Q: What does DFT-PBEsol give for a (110) slab of RhPt₂Ni₂Al₅ (P4/mmm) (4.2 Å thin film)?
A: The E_vac − E_F is 4.91 eV.

Q: What does DFT-PBEsol give for a (110) slab of Ru₂NiCu (P4/mmm) (3.6 Å thin film)?
A: The E_vac − E_F is 4.89 eV.

Task: estimate the DFT-r2SCAN result for a (110) film of CoPt₅ (approx. thickness: 8 Å, orientation: {100} (parent cubic basis)).
Answer: E_vac − E_F 5.48 eV

Q: What does HSE12s+SOC give for a sheet of NbVS5 (P21/m) (1 layer) (remark: doubtful: the k-mesh, or the interpolation on it, may be too coarse)?
A: The E_vac − E_F is 5.11 eV.

Task: estimate the DFT-PBEsol result for a (110) film of Y₂RuCo (≈7 Å thick, Co → Pt substitution at the outermost Co sites).
Answer: E_vac − E_F 3.87 eV

Task: estimate the WC result for a (100) film of Sc₃SiN (thickness: approx. 9 Å, indexing: ordered cell, substitution: In for outermost Sc).
Answer: E_vac − E_F 3.92 eV

Task: estimate the DFT-r2SCAN result for a (110) slab of Mn₂VS₄ (C2/m) (9.2 Å thin film).
Answer: E_vac − E_F 5.24 eV

Task: estimate the HISS result for a (010) slab of ordered W₀.₅Mo₀.₅GeSi (Amm2) (4.6 Å thin film).
Answer: E_vac − E_F 4.56 eV

Task: estimate the vdW-DF2 result for a (10-10) slab of SrAu₆Si (R-3m) (9.7 Å thin film).
Answer: E_vac − E_F 4.31 eV

Q: What does DFT-r2SCAN give for a (110) slab of ordered RuGe₀.₅Si₀.₅ (Fm-3m) (6.3 Å thin film)?
A: The E_vac − E_F is 4.80 eV.

Task: estimate the DFT-r2SCAN result for a (11-20) slab of PdNiCu₂ (R-3m) (7.8 Å thin film).
Answer: E_vac − E_F 4.53 eV

Q: What does DFT-r2SCAN give for a (10-10) film of Ca2Ag (about 7 Å thick, with Mg for the outermost Ca)?
A: The E_vac − E_F is 3.12 eV.

Q: What does DFT-PBEsol give for a (100) slab of AgCu₂Al (Pmmn) (4.3 Å thin film)?
A: The E_vac − E_F is 4.56 eV.

Q: What does DFT-r2SCAN give for the (11-20) surface of Pd2AuTe6 (P-31m) (14.2 Å film)?
A: The E_vac − E_F is 4.63 eV.

Q: What does r2SCAN+rVV10 give for a (110) slab of MgYNiCu (F-43m) (9.2 Å thin film)?
A: The E_vac − E_F is 3.15 eV.

Q: What does DFT-PBEsol give for a (110) film of LaIn (film thickness ~14 Å)?
A: The E_vac − E_F is 3.20 eV.

Task: estimate the DFT (LDA) result for a (100) film of TiPdNiAu (about 8 Å thick).
Answer: E_vac − E_F 4.81 eV

Task: estimate the DFT-r2SCAN result for the (100) surface of BaCo2Ga5 (Immm) (6.1 Å film).
Answer: E_vac − E_F 3.55 eV

Task: estimate the DFT-r2SCAN result for a (100) film of Ta₂NbAl₂ (film thickness ~14 Å, plane indexed on the ordered lattice).
Answer: E_vac − E_F 4.37 eV

Q: What does DFT-PBEsol give for a (110) film of Sc2CuS (about 10 Å thick (on the ordered crystal's own axes))?
A: The E_vac − E_F is 3.05 eV.

Task: estimate the DFT-r2SCAN result for a (11-20) slab of CoCuSn₂ (P-6m2) (10.0 Å thin film) (remark: doubtful).
Answer: E_vac − E_F 4.56 eV

Task: estimate the DFT-r2SCAN result for a (110) film of NbMnCoGa (about 10 Å thick, with Rh for the outermost Co) (remark: doubtful).
Answer: E_vac − E_F 4.49 eV

Q: What does MVS give for a (110) slab of MgSc₃Ni₂ (P4/mmm) (8.9 Å thin film)?
A: The E_vac − E_F is 3.46 eV.

Q: What does DFT-r2SCAN give for a (110) slab of LaYPdCu (F-43m) (10.0 Å thin film)?
A: The E_vac − E_F is 2.84 eV.

Task: estimate the HISS result for a (0001) film of Ag₄Cu (approximately 11 Å thick, {111} in cubic notation, with palladium replacing the outermost silver).
Answer: E_vac − E_F 5.29 eV

Task: estimate the r2SCAN+SOC result for a (100) slab of YCu₄Zn₂ (I4/mmm) (9.5 Å thin film).
Answer: E_vac − E_F 4.18 eV

Task: estimate the DFT-PBEsol result for the (100) surface of UPAs (P4/nmm) (9.5 Å film).
Answer: E_vac − E_F 3.85 eV

Q: What does r2SCAN+SOC give for a (110) slab of La₂AuGe (Fm-3m) (7.9 Å thin film)?
A: The E_vac − E_F is 3.08 eV.

Q: What does DFT-HSE06 give for a (110) film of Mg₄In₃Ga₂ (film thickness ~8 Å, plane indexed on the ordered lattice) (remark: doubtful: this k-mesh is coarse for a metal)?
A: The E_vac − E_F is 4.08 eV.

Q: What does r2SCAN+SOC give for the (110) surface of Ca2BiAs (P4/mmm) (5.0 Å film)?
A: The E_vac − E_F is 3.60 eV.

Q: What does DFT-HSE06 give for a (100) slab of RhAl₈ (I4/mmm) (8.4 Å thin film)?
A: The E_vac − E_F is 3.97 eV.

Task: estimate the DFT-PBEsol result for the (001) surface of Fe13Si2 (C2/m) (14.0 Å film).
Answer: E_vac − E_F 4.29 eV